Within SG4, Bi₅As₃Te₆ in Pm is found to have an energy of mixing from Bi4Te3 and As4Te3 in the R-3m structure of 43.90 meV/atom.